Within LAK with a full core hole on r2SCAN geometries, an O atom (neighbours Zn at 1.89 Å (which has 3 O), Zn at 2.05 Å (5 O), Zn at 2.06 Å (4 O), Zn at 2.15 Å (4 O); 2.86 Å from the defect) at an O vacancy (charge 0; the missing O was bonded to 4 Zn; nearest metals Zn at 1.7 Å, Zn at 1.8 Å, Zn at 2.0 Å, Zn at 2.1 Å and Zn at 2.8 Å) in amorphous In-Ga-Zn oxide (In:Ga:Zn = 1:1:4) (1 eV broadening, energy scale calibrated to ZnO's measured peak) (remark: such values missed their lab check; a learned potential made the glass) is found to have an onset of the O K-edge absorption (where the cross-section reaches 0.25 Mb) of 531.28 eV, a centroid of the O K-edge absorption (over 528 to 548 eV) of 538.38 eV, a peak energy of the O K-edge absorption (1st of 4 peaks) of 533.1 eV, a peak energy of the O K-edge absorption (2nd of 4 peaks) of 536.3 eV, a peak energy of the O K-edge absorption (3rd of 4 peaks) of 538.4 eV and a peak energy of the O K-edge absorption (4th of 4 peaks) of 544.8 eV.
The reaction O-H* + APTES → O-Si(OEt)2(C3H8N)* + EtOH (APTES = (3-aminopropyl)triethoxysilane) on methylated amorphous SiO2 (a model of SiOCH), with 2.8 Si-CH3 and 1.4 OH per nm² (1.45 nm² cell) was studied in r2SCAN+rVV10 (remark: this method missed its lab check on barriers; one patch of a glass that a learned potential made; the slab may have a lower form), where its activation barrier (from the adsorbed state) equals 1.20 eV and its transition-state energy (relative to the separated reactants) equals -0.24 eV.
Within binary-encounter-Bethe (BEB) theory on Hartree-Fock orbitals with an ωB97M-V threshold, gaseous SiCl2Br (name: bromodichlorosilyl radical) (remark: not checked against measurements) is found to have an electron-impact ionization rate coefficient (Maxwellian electrons, kT = 2 eV) of 3e-16 m³/s, an electron-impact ionization rate coefficient (Maxwellian electrons, kT = 3 eV) of 2.6e-15 m³/s, an electron-impact ionization rate coefficient (Maxwellian electrons, kT = 5 eV) of 1.7e-14 m³/s and an electron-impact ionization rate coefficient (Maxwellian electrons, kT = 10 eV) of 9.1e-14 m³/s.
Within ωB97M-V//ωB97X-D3(BJ), CCl3Br → CCl2Br + Cl (gas phase) (remark: not checked against measurements) is found to have a bond dissociation energy at 0 K of 2.93 eV.
Within optB88-vdW//rev-vdW-DF2, CH3CH(CH3)C(CH3)CH3(ads) → CH3C(CH3)C(CH3)CH3(ads) + H(ads) on the Ru(10-15) surface (remark: the same calculation in rev-vdW-DF2 missed its lab check) is found to have an activation barrier from the adsorbed reactant of 0.06 eV.
Within scalar-relativistic LDA, a free pair of neutral gold atoms (lowest state identified, atoms colliding head-on, vs. initial relative kinetic energy) (remark: not checked against measurements) is found to have a distance of closest approach (at 1000 eV) of 0.791 Å and a distance of closest approach (at 3000 eV) of 0.596 Å.
A free-standing (110) nanofilm (thickness 0.73 nm) of cobalt in Fm-3m (number of atomic layers N = 6) was studied in r2SCAN on rescaled PBEsol geometries (remark: this method missed its lab check on elements' work functions), where its work function equals 4.53 eV.
Within ωB97M-V/SMD//B3LYP-D4, the wet-etch step in which aqueous F⁻ breaks the Si-Sn bond of the SiGeSn cluster model SiF3-SnH3 (with 3 extra explicit water molecules and 1 M etchant, via an associative route) (remark: this method missed its lab check; no saddle was found, so a constrained structure stands in for it) is found to have an electronic energy of the first transition state relative to the separated reactants (Si-F forms) of -28.9 kJ/mol.
The reaction Mo(CO)6 → Mo(CO)5* + CO* at a full inhibitor layer of butyl(dimethylamino)dimethylsilane (bound by SiMe2(nBu)(NMe2) → SiC8H20N* + ½ H2; 2.0 per nm²), less one molecule per cell, on bare Mo(110) (1.54 nm² cell) was studied in r2SCAN+rVV10, where its Bader charge of the reacting C atom at the transition state equals -0.12 e.
An O atom (bonded to 2 In and 2 Zn; 2.50 Å from the defect) at an O vacancy (charge 0; the missing O was bonded to 2 In and 2 Zn; nearest metals Zn at 1.7 Å, In at 2.0 Å, In at 2.1 Å, Zn at 2.4 Å and In at 3.2 Å) in a-In–Ga–Zn–O with cation ratio In:Ga:Zn = 1:1:2 was studied in HSE06 on r2SCAN geometries (remark: such values missed their lab check; a learned potential made the glass), where its quadrupole coupling C_Q of ¹⁷O equals 1.80 MHz.
AlMe2(OiPr) adsorbed on bare rutile TiO2(110) (coverage 0.87 per nm², reacted: split into AlC4H10O (on O and Ti) and CH3 (on Ti), 1 Al-C bond opened) was studied in rev-vdW-DF2//r2SCAN+rVV10 (remark: not checked against measurements; depends on the slab's thickness; counts from the monomer, though the vapour can be largely dimers; other products may be lower), where its reactive adsorption energy from the gas (negative if exothermic) equals -2.63 eV.
Within LAK on r2SCAN+rVV10 geometries, hexagonal 2H-MoS2 (P63/mmc) with Mo sites 4.17% occupied by V (7.7×10²⁰ dopants/cm³) (bulk layered host at its undoped r2SCAN+rVV10 lattice constants, regularly spaced neutral dopants, without spin-orbit effects) (remark: the same calculation in HSE06 missed its lab check) is found to have an optical effective mass of the holes of 0.895 m_e and a unscreened plasma energy of 1.09 eV.
Within DFT-r2SCAN, substitutional N at the O site in a-InGaZnO with In:Ga:Zn = 2:1:2 (charge state 0, N–Zn bond length 1.97 Å, N–In bond lengths 2.13 and 2.13 Å) (remark: a learned potential made the glass) is found to have a Bader charge of that N of -1.12 e.
One impact of a neutral 25 eV Ar atom on hydrogen-terminated silicon (100) in the 2×1 reconstruction (one H at each end of every dimer) (incident along the normal, aimed at a point 0.1 Å from the middle of the widest gap between the top atoms, on a line that passes 1.91 Å from Si 1.2 Å below the top and 0.15 Å from Si 2.5 Å below the top, slab at 0 K) was studied in r2SCAN molecular dynamics (remark: one trajectory, not a mean), where its closest approach of the projectile to any H atom equals 2.74 Å, its closest approach of the projectile to any Si atom equals 1.60 Å, its greatest recoil energy of any of the slab's Si atoms equals 12.08 eV and its greatest recoil energy of any of the slab's H atoms equals 0.16 eV.
Within DFT-HSE06, an O atom (bonded to 3 Al at 1.74 to 1.93 Å; 4.2 Å into the amorphous Al2O3 from the interface) in a stack of bilayer of a-ZrO2 on top of a-Al2O3 (remark: one small model of the interface) is found to have an intrinsic-atomic-orbital (IAO) charge of O (ground state) of -0.89 e.
D023 zirconium trialuminide in I4/mmm (r2SCAN-relaxed structure) was studied in LAK + Boltzmann transport with a constant mean free path (remark: the same calculation in r2SCAN missed its lab check), where its apparent carrier density from the size of the mean Hall coefficient at 295 K equals 6.37 ×10²² cm⁻³ and its Hall mobility at 295 K per nm of mean free path equals 0.511 cm²/(V s).